Calculated properties

- bare amorphous HfO2 substrate, reaction Ru(tmm)(CO)3 → Ru(tmm)(CO)2* + CO (Ru(tmm)(CO)3 = tricarbonyl(trimethylenemethane)ruthenium) at a full inhibitor layer of aniline (bound by aniline → C6H6N* + H*; 1.7 per nm²), 1.19 nm² cell: optB88-vdW//r2SCAN+rVV10 (remark: not checked against measurements; one patch of a glass that a learned potential made) energy of the adsorbed products relative to the separated reactants 0.40 eV, ΔE_r for non-interacting reactants going to non-interacting products 0.51 eV